Computed values

Task: estimate the PBEsol result for LiLa2SbO6 [R-3].
Answer: volumetric mass density 6.70 g cm⁻³

Q: What does r²SCAN give for Li2Cu3Be [P4/mmm]?
A: The volumetric mass density is 5.10 g cm⁻³, the formation energy with respect to competing phases is 54 meV atom⁻¹, the cohesion energy is 3.12 eV per atom and the density of states at the Fermi level is 0.30 per eV per atom.

Task: estimate the r²SCAN result for Li2Mg2In [R3m].
Answer: volumetric mass density 2.99 g cm⁻³, formation energy with respect to competing phases 26 meV atom⁻¹, cohesion energy 2.00 eV per atom and density of states at the Fermi level 0.24 per eV per atom

Q: What does r²SCAN give for PaRu2P2 [P-3m1]?
A: The volumetric mass density is 9.61 g cm⁻³, the formation energy with respect to competing phases is 92 meV atom⁻¹, the cohesion energy is 6.08 eV per atom and the density of states at the Fermi level is 0.89 per eV per atom.